Simulation summary

Calculations on Zn3PdO4 (space group P42/mmc) with r2SCAN meta-GGA yield a magnetic moment of 0.00 μ_B/atom.
With r2SCANh, we obtain for triclinic Ca16AuTi15O48 (calcium gold titanium oxide) (space group P1, #1) (remark: the magnetic order is undecided) a magnetic moment of 0.01 μ_B/atom.
Calculations on hexagonal AuReN2 (gold rhenium nitride) (space group P-6m2, #187) with r2SCAN meta-GGA yield a magnetic moment of 0.00 μ_B/atom.
With r2SCAN meta-GGA, we obtain for tetragonal Mn4MoN5 (manganese molybdenum nitride) (space group I4/m, #87) a magnetic moment of 0.00 μ_B/atom.